HSE06-D3//r2SCAN+rVV10 gives AlMe2(OiPr) adsorbed on Si(100)-(2×1), with one Cl on each dimer atom (coverage 0.85 per nm², reacted: split into AlC4H10OCl (with Cl from the surface, unbound) and CH3 (on Si), 1 Al-C bond opened) (remark: not checked against measurements; counts from the monomer, though the vapour can be largely dimers; other products may be lower) a reactive adsorption energy relative to the gas-phase molecule (negative = exothermic) of -1.49 eV.